Simulation summary

1. Li2Ga (Cmcm): r2SCAN spectral reflectance R(λ) at 450 nm 43 %, spectral reflectance R(λ) at 550 nm 42 %, spectral reflectance R(λ) at 633 nm 42 %, spectral reflectance R(λ) at 650 nm 41 %
2. Y2PdCuGa4 (Amm2): r2SCAN spectral reflectance R(λ) at 450 nm 51 %, spectral reflectance R(λ) at 550 nm 53 %, spectral reflectance R(λ) at 633 nm 57 %, spectral reflectance R(λ) at 650 nm 58 %
3. TiFeRhGe (F-43m): r2SCAN spectral reflectance R(λ) at 450 nm 54 %, spectral reflectance R(λ) at 550 nm 45 %, spectral reflectance R(λ) at 633 nm 48 %, spectral reflectance R(λ) at 650 nm 49 %
4. Zr2Ni6Zn (C2/m): r2SCAN spectral reflectance R(λ) at 450 nm 55 %, spectral reflectance R(λ) at 550 nm 55 %, spectral reflectance R(λ) at 633 nm 61 %, spectral reflectance R(λ) at 650 nm 62 %
5. NdRh3Si2 (Imma): r2SCAN spectral reflectance R(λ) at 450 nm 45 %, spectral reflectance R(λ) at 550 nm 55 %, spectral reflectance R(λ) at 633 nm 55 %, spectral reflectance R(λ) at 650 nm 54 %
6. LaPd4In2Sn (R-3m): r2SCAN spectral reflectance R(λ) at 450 nm 40 %, spectral reflectance R(λ) at 550 nm 48 %, spectral reflectance R(λ) at 633 nm 61 %, spectral reflectance R(λ) at 650 nm 65 %
7. MAX-phase Ti2GaC: r2SCAN spectral reflectance R(λ) at 450 nm 47 %, spectral reflectance R(λ) at 550 nm 50 %, spectral reflectance R(λ) at 633 nm 51 %, spectral reflectance R(λ) at 650 nm 51 %
8. Mg2MnNbN4 (P2/m): r2SCAN spectral reflectance R(λ) at 450 nm 35 %, spectral reflectance R(λ) at 550 nm 30 %, spectral reflectance R(λ) at 633 nm 27 %, spectral reflectance R(λ) at 650 nm 27 %
9. Y2Zn12Ga5 (R-3m): r2SCAN spectral reflectance R(λ) at 450 nm 72 %, spectral reflectance R(λ) at 550 nm 67 %, spectral reflectance R(λ) at 633 nm 68 %, spectral reflectance R(λ) at 650 nm 68 %
10. Zr8Sn4CN3 (P-3m1): r2SCAN spectral reflectance R(λ) at 450 nm 55 %, spectral reflectance R(λ) at 550 nm 52 %, spectral reflectance R(λ) at 633 nm 49 %, spectral reflectance R(λ) at 650 nm 49 %
11. MgAg2ZnIn (P3m1): r2SCAN spectral reflectance R(λ) at 450 nm 69 %, spectral reflectance R(λ) at 550 nm 61 %, spectral reflectance R(λ) at 633 nm 57 %, spectral reflectance R(λ) at 650 nm 55 %
12. Ti4TaNi5Sn5 (R3m): r2SCAN spectral reflectance R(λ) at 450 nm 51 %, spectral reflectance R(λ) at 550 nm 54 %, spectral reflectance R(λ) at 633 nm 54 %, spectral reflectance R(λ) at 650 nm 54 %
13. YSc2Ni4Si4 (Immm): r2SCAN spectral reflectance R(λ) at 450 nm 47 %, spectral reflectance R(λ) at 550 nm 49 %, spectral reflectance R(λ) at 633 nm 50 %, spectral reflectance R(λ) at 650 nm 50 %
14. La3B2N3 (P2/m): r2SCAN spectral reflectance R(λ) at 450 nm 27 %, spectral reflectance R(λ) at 550 nm 33 %, spectral reflectance R(λ) at 633 nm 34 %, spectral reflectance R(λ) at 650 nm 35 %
15. Ti2Ga2Al (Cmc21): r2SCAN spectral reflectance R(λ) at 450 nm 48 %, spectral reflectance R(λ) at 550 nm 50 %, spectral reflectance R(λ) at 633 nm 52 %, spectral reflectance R(λ) at 650 nm 52 %
16. Sc3GaO (C2/m): r2SCAN spectral reflectance R(λ) at 450 nm 46 %, spectral reflectance R(λ) at 550 nm 48 %, spectral reflectance R(λ) at 633 nm 50 %, spectral reflectance R(λ) at 650 nm 50 %
17. LaPdGa2Ge (Imm2): r2SCAN spectral reflectance R(λ) at 450 nm 57 %, spectral reflectance R(λ) at 550 nm 55 %, spectral reflectance R(λ) at 633 nm 54 %, spectral reflectance R(λ) at 650 nm 54 %
18. La2Au5Al5 (Pmmm): r2SCAN spectral reflectance R(λ) at 450 nm 54 %, spectral reflectance R(λ) at 550 nm 60 %, spectral reflectance R(λ) at 633 nm 60 %, spectral reflectance R(λ) at 650 nm 60 %
19. PdAu2Sb4 (C2/m): r2SCAN spectral reflectance R(λ) at 450 nm 68 %, spectral reflectance R(λ) at 550 nm 71 %, spectral reflectance R(λ) at 633 nm 71 %, spectral reflectance R(λ) at 650 nm 72 %
20. TiTaB3 (Cmcm): r2SCAN spectral reflectance R(λ) at 450 nm 49 %, spectral reflectance R(λ) at 550 nm 51 %, spectral reflectance R(λ) at 633 nm 53 %, spectral reflectance R(λ) at 650 nm 54 %
21. SrPd2SbAs (P4/nmm): r2SCAN spectral reflectance R(λ) at 450 nm 29 %, spectral reflectance R(λ) at 550 nm 58 %, spectral reflectance R(λ) at 633 nm 64 %, spectral reflectance R(λ) at 650 nm 66 %
22. ScMgRhIn3 (Pmma): r2SCAN spectral reflectance R(λ) at 450 nm 57 %, spectral reflectance R(λ) at 550 nm 59 %, spectral reflectance R(λ) at 633 nm 61 %, spectral reflectance R(λ) at 650 nm 61 %
23. LiY3Tl4 (R-3m): r2SCAN spectral reflectance R(λ) at 450 nm 60 %, spectral reflectance R(λ) at 550 nm 61 %, spectral reflectance R(λ) at 633 nm 62 %, spectral reflectance R(λ) at 650 nm 62 %
24. Ca3AgAu3 (Imm2): r2SCAN spectral reflectance R(λ) at 450 nm 49 %, spectral reflectance R(λ) at 550 nm 61 %, spectral reflectance R(λ) at 633 nm 61 %, spectral reflectance R(λ) at 650 nm 61 %